First-principles data

According to r2SCAN meta-GGA, MnTa3S6 in P6322 has a shear modulus of 55 GPa and a Young's modulus of elasticity of 135 GPa.
At the a fit to the RPA's screening (on r2SCAN's bands) level, Ag₃InF₆ in R3̄ shows an inverse screening radius of 1.40 Å⁻¹.
At the r2SCAN meta-GGA level, MgCd₂O₃ in Immm shows an E_f of -1.8 eV per atom.
According to r2SCAN meta-GGA, NbBC in Cmcm has an E_f of -0.4 eV per atom.
At the G0W0@r2SCAN level, NaCl-type barium monoxide shows a calculated difference between the direct and fundamental G0W0 band gaps without excitonic effects of 0.00 eV.
According to r2SCAN meta-GGA, the (110) facet of LaBiAl₂O₆ in Cmc2₁ has an E_surf of 1.5 J/m2.
At the r2SCAN meta-GGA level, LaPd₅In₂ in I4/mmm shows a ρ_calc of 10.29 g cm⁻³, an energy relative to the most stable decomposition products of 42 meV per atom, an atomisation energy per atom of 4.34 eV per atom and a Fermi-level density of states of 0.32 per eV per atom.
At the r2SCAN+D4 level, Te₄O₉ in R3̄ shows a total magnetic moment per atom of 0.0 Bohr magnetons per atom.